First-principles data

Within LDA, Ba2Mn2CoNiP4 [#21] is found to have a cell volume per atom of 17.1 Å³/atom.